Computed values

- SnGeSi14 [R3m], V_{Si}[0] (site 14 of 14), 48-atom supercell: r²SCAN average outward breathing displacement of the defect's nearest neighbours -0.487 Å, displacement d_max of the most displaced host atom 2.109 Å
- Al8P2As3Sb3 [Cm], V_{Al}[0] (site 1 of 8), 32-atom supercell: r²SCAN average outward breathing displacement of the defect's nearest neighbours -0.208 Å, displacement d_max of the most displaced host atom 0.498 Å